Simulation summary

With r2SCAN molecular dynamics, we obtain for the recoil ejection of H2O from the surface of α-quartz SiO2(0001) with 9.7 geminal silanols per nm², then modified (added HCl: 4.2 per nm²) (kick along the outward normal to the group H2O as a whole, which has 1 O-Si bond to the surface and whose O lies 3.30 Å below the highest atom, 1.44 nm² cell at 0 K, one trajectory after a recoil of 7.016 eV) (remark: may be off, as the trajectory didn't conserve energy well) a max. displacement in the slab as the H2O group gets clear of 2.61 Å.
With r2SCAN molecular dynamics, we obtain for the recoil ejection of NH3 from the surface of aminated monoclinic HfO2(001), with 3.8 bridging NH2 and 3.8 bridging OH per nm², then modified (added HF: 5.7 per nm²) (kick along the outward normal to the group NH3 as a whole, which has no covalent bonds to the surface and whose N lies 0.73 Å below the highest atom, 1.06 nm² cell at 0 K, one trajectory after a recoil of 0.6074 eV) a max. displacement in the slab as the NH3 group gets clear of 0.43 Å.
Calculations on the recoil ejection of MoF2 from the surface of initially bare Mo(110), then modified (added F: 4.8 per nm²) (kick along the outward normal to the group MoF2 as a whole with ligands that it shared with its neighbours, which has 10 Mo-Mo and 4 F-Mo bonds to the surface and whose Mo lies 1.37 Å below the highest atom, 0.84 nm² cell at 0 K, one trajectory after a recoil of 10.04 eV) with r2SCAN molecular dynamics yield a max. displacement in the slab as the MoF2 group gets clear of 0.21 Å.